| Crystal | Space group | System | Theory | Remark | 300 K emission peak width (FWHM) for capture of a CBM electron by the -1 charge state [eV] |
|---|---|---|---|---|---|
| MgZnO2 | Pmc21 | Zn vacancy | r2SCAN with HSE06 band edges | further charges may be stable | 0.58 |